GGA-PBEsol gives Co$_{3}$Mo (I4/mmm, #139) (at the lattice parameters of MoPt$_{3}$) a DOS near E$_{F}$ (about ±0.2 eV) of 1.506 states/eV per atom, an average v$_{F}$ of 2.072 10⁵ m/s, a spin polarisation of the electronic states near the Fermi level of -41.03 % and a largest local magnetic moment (spin contribution) of 1.378 Bohr magnetons.

r2SCAN+rVV10 predicts that CuRh (I4$_{1}$/amd, #141) has a DOS near E$_{F}$ (about ±0.2 eV) of 1.245 states/eV per atom and an average v$_{F}$ of 2.199 10⁵ m/s.

HSE gives In$_{2}$Co (Fm$\bar{3}$m, #225) (at the lattice parameters of PdIn$_{2}$) a DOS near E$_{F}$ (about ±0.2 eV) of 0.442 states/eV per atom, a spin polarisation of the electronic states near the Fermi level of -28.45 % and a largest local magnetic moment (spin contribution) of 2.103 Bohr magnetons.

r2SCAN+SOC predicts that Ga$_{4}$Pd$_{2}$CaSrSi$_{2}$ (C2, #5) has a DOS near E$_{F}$ (about ±0.2 eV) of 0.268 states/eV per atom.